## La2RhB10 in Pbam
r2SCAN meta-GGA results
absorption cross section per unit volume of a small sphere in water from 400 to 700 nm: 14 μm²/μm³
absorption cross section per unit volume of a small sphere in water from 700 to 1350 nm: 6.2 μm²/μm³

## trigonal Tl3IBr2 in P-3m1
HSE06 hybrid DFT results
calculated direct band gap: 2.64 eV
calculated band gap with SOC: 2.33 eV
calculated lowest direct bandgap including spin-orbit interaction: 2.33 eV

## triclinic K2NF7 in P-1
r2SCAN meta-GGA results
hole mass 18° off [10−1]: 12 m0
hole effective mass m_h* at 18° from [001]: 19 m0

## tetragonal Y2Mn3FeGe4 in P-4m2
r2SCAN meta-GGA results
average net Bader charge per Y atom: 1.69 e
average net Bader charge per Mn atom: 0.40 e
average net Bader charge per Fe atom: 0.08 e
average net Bader charge per Ge atom: -1.17 e